DFT results

Calculations on the (11-20)-oriented 180° domain wall in AgI with the wurtzite structure (the armchair inversion boundary) with LDA on r2SCAN+rVV10 geometries (remark: not checked against measurements; the functionals may have ended in unlike forms of the wall; a lower form on the path isn't counted) yield a domain wall energy density of 5.3 mJ/m². With r2SCAN+rVV10, we obtain for the 180° (010) wall between ferroelectric domains of Pca21 orthorhombic HfO₂ (with the tetragonal pattern kept and the polar layers in register, strained across the polar axis by +3% along a and 0% along b) (remark: not checked against measurements; the functionals may have ended in unlike forms of the wall) a domain wall energy density of 343 mJ/m².